We ran ωB97M-V//ωB97X-D3(BJ) on the gas-phase reaction Hf(CH3)2Cp2 + HOSiH2OSiH2OH → Hf(OSiH2OSiH2OH)(CH3)Cp2 + CH4 (path: proton relay through the neighboring OH; second reactant: a molecular model of a pair of neighbouring silanols; surface modeled: silica) (remark: not checked against measurements; the direct proton transfer may be lower) and found that its H(TS) − H(separated reactants) at 298 K on the singlet (S = 0) surface is 5.6 kJ/mol.

When Ni in place of one Co atom 3.8 Å below the Co/Si-terminated CoSi2(110) surface is calculated with rev-vdW-DF2 (remark: this method missed its lab check on pure metals), the substitution energy (Ni taken from ferromagnetic solid Ni, Co returned to ferromagnetic solid Co) is 0.04 eV.

We ran PBEsol on the hop of a single Mo impurity into an adjacent Ag vacancy in Ag (Fm-3m) (2.9 Å jump with fractional vector 0, 0.5, 0.5) (remark: not checked against measurements; sensitive to the k-points; not relaxed in its magnetic state) and found that its energy barrier E_b is 0.92 eV.

We ran harmonic transition-state theory on r2SCAN+rVV10//rev-vdW-DF2 on the dissociation of adsorbed MoO2(NH2)Cl into adsorbed MoO2(NH2) and Cl on Mo/N-terminated β-Mo2N(001) (remark: the same calculation in rev-vdW-DF2 missed its lab check on barriers; the program warned about an electronic state) and found that its log10 k_fwd (s⁻¹) at 200 °C is 8.1, its log10 k_fwd (s⁻¹) at 300 °C is 9.1, its log10 k_fwd (s⁻¹) at 400 °C is 9.7 and its log10 of the reverse reaction rate per site in s⁻¹ at unit coverages and 300 °C is 13.0.